Calculated properties

DFT (r2SCAN) gives germanium arsenide(201) surface (C2/m, no. 12) a surface energy of 0.03 J/m².
DFT (r2SCAN) gives AuHgMn(110) surface (P4/nmm, no. 129) a surface energy of 0.71 J/m².
DFT (r2SCAN) predicts that FeSb3Zr3(001) surface (Cmc2_1, no. 36) has a surface energy of 0.98 J/m².
RPBE gives Ni2Pt7(0001) surface (P-31m, no. 162) a surface energy of 0.97 J/m².
DFT-PBEsol gives AlSi5Ta3(13-1) surface (C2, no. 5) a surface energy of 2.32 J/m².
r²SCAN+rVV10 gives erbium dichloride(0001) surface (P6_3/mmc, no. 194) a surface energy of 0.12 J/m².
DFT (r2SCAN) predicts that the (0001) surface of La2Co5Ga2 (R-3m) has a surface energy of 1.01 J/m².
DFT (r2SCAN) gives Eu4N4Zr(20-3) surface (C2/m, no. 12) a surface energy of 0.75 J/m².